Simulation summary

We ran DFT (PBEsol) on 3C-silicon carbide in F-43m (+1.2% uniaxial strain along [110]) and found that its E(ε) − E(0) is 2.042 meV per atom and its uniaxial stress (tension positive) is 5.270 GPa.
When ScInSi2O7 in C2 (+2% biaxial strain in the (001) plane) is calculated with SevenNet-l3i5 (machine-learned potential), the E(ε) − E(0) is 6.042 meV per atom and the direction-averaged in-plane stress σip (positive for tension) is 3.926 GPa.
When AlBN2 in R3m (-1% biaxial strain in the (0001) plane) is calculated with TPSS, the E(ε) − E(0) is 3.184 meV per atom and the direction-averaged in-plane stress σip (positive for tension) is -5.943 GPa.
When a 2D sheet of indium monosulfide (InS) (+1.2% uniaxial strain along a shortest lattice vector) is calculated with DFT (PBEsol), the E(ε) − E(0) is 0.785 meV per atom and the uniaxial stress (tension positive) is 0.663 N/m.
We ran DFT-LDA on zinc-blende GaN in F-43m (+3% uniaxial strain along [111]) and found that its E(ε) − E(0) is 11.55 meV per atom and its uniaxial stress (tension positive) is 10.97 GPa.
We ran MACE-MPA-0 (machine-learned potential) on Li2NbSe2 in P-4m2 (+0.8% biaxial strain in the (001) plane) (remark: doubtful: it relaxed to a cell whose proportions differ from the given one's by over 8%) and found that its E(ε) − E(0) is 0.349 meV per atom and its direction-averaged in-plane stress σip (positive for tension) is 0.335 GPa.
When Ba2SrTi3O9 in Amm2 (+1.6% biaxial strain in the (001) plane) is calculated with rigid-ion Morse (force field) (remark: doubtful), the E(ε) − E(0) is 6.749 meV per atom and the direction-averaged in-plane stress σip (positive for tension) is 5.237 GPa.
We ran rigid-ion Morse (force field) on Sr2ZrSnO6 in I4/m (+1% biaxial strain in the (110) plane) and found that its E(ε) − E(0) is 3.065 meV per atom and its direction-averaged in-plane stress σip (positive for tension) is 3.473 GPa.
When ZnTe in F-43m (+1% biaxial strain in the (110) plane) is calculated with PET-OMat-S (machine-learned potential), the E(ε) − E(0) is 1.473 meV per atom and the direction-averaged in-plane stress σip (positive for tension) is 0.771 GPa.
We ran DFT-LDA on K2BrI in P4/mmm (+4.5% shear strain between [100] and [001]) and found that its E(ε) − E(0) is 1.363 meV per atom and its shear stress is 0.307 GPa.
We ran DFT (PBEsol) on Ga6PN5 in P31m (+0.5% biaxial strain in the (0001) plane) and found that its E(ε) − E(0) is 0.708 meV per atom and its direction-averaged in-plane stress σip (positive for tension) is 1.763 GPa.
When NaI in Fm-3m (+1.6% biaxial strain in the (110) plane) is calculated with PET-OMat-S (machine-learned potential), the E(ε) − E(0) is 1.634 meV per atom and the direction-averaged in-plane stress σip (positive for tension) is 0.453 GPa.